Simulation summary

compound & case & method & remark & result \\
\hline
Ga-Zn-O in the amorphous phase (Ga:Zn at. ratio 5:1) & O atom (bonded to 2 Ga and 1 Zn; 3.64 Å from the defect) at an O vacancy (charge +2; the missing O was bonded to 3 Ga and 1 Zn; nearest metals Ga at 1.9 Å, Zn at 2.4 Å, Ga at 2.4 Å, Ga at 2.5 Å and Ga at 3.2 Å) & HSE06 on r²SCAN geometries & such values missed their lab check; a learned potential made the glass & ¹⁷O QCC (C_Q) 3.80 MHz \\
amorphous InGaZnO4 (cooled at 3 K/ps) & O atom (bonded to 2 Ga and 2 Zn; 3.10 Å from the defect) at an O vacancy holding two H (charge +2; as one H on metal and a hydroxyl; the missing O was bonded to 1 In, 1 Ga and 1 Zn; nearest metals In at 2.0 Å, Ga at 2.0 Å, Zn at 2.5 Å, Zn at 2.9 Å and Ga at 2.9 Å) & r2SCAN & such values missed their lab check; a learned potential made the glass & ¹⁷O QCC (C_Q) 3.14 MHz; electric field gradient asymmetry parameter 0.36 \\
In-Ga-Zn oxide (amorphous, 2:1:3 metal atomic ratio) & O atom (bonded to 3 In and 1 Zn; 2.84 Å from the defect) at an O vacancy holding two H (charge +2; as one H on metal and a hydroxyl; the missing O was bonded to 1 In and 2 Zn; nearest metals Zn at 1.9 Å, In at 2.2 Å, Zn at 2.4 Å, In at 3.1 Å and Zn at 3.6 Å) & HSE06 on r²SCAN geometries & such values missed their lab check; a learned potential made the glass & ¹⁷O QCC (C_Q) 2.23 MHz \\
amorphous In-Ga-Zn oxide (In:Ga:Zn = 1:3:6) & O atom (bonded to 2 In and 2 Zn at 1.95 to 2.22 Å), defect-free, quenched sample 4 & HSE06 on r²SCAN geometries & such values missed their lab check; a learned potential made the glass & ¹⁷O QCC (C_Q) 2.10 MHz \\